Within GFN1-xTB (tight binding), Bi4SnTe7 (P-3m1, #164) is found to have a mean atomic volume of 29.5 Å3/atom. Within DFT (r2SCAN), AlLuGa2O6 (R3, #146) (uniaxial strain ∥ [0001]: -2%) is found to have an orientationally averaged effective hole mass (harmonic average) of 2.127 mₑ. Within MACE-MPA-0+D3(BJ) (machine-learned potential), lanthanum yttrium sulfide (P3m1, #156) is found to have a formation enthalpy of -2.20 eV atom⁻¹. Sc2NbVGa4Sb4 (C222) (on the lattice of Sc2NbVAl4Sb4) was studied in DFT (PBEsol), where its nearest-neighbor distance averaged over all atoms equals 2.772 Å and its Ga-site bond distance averaged over the first neighbor shell equals 3.081 Å.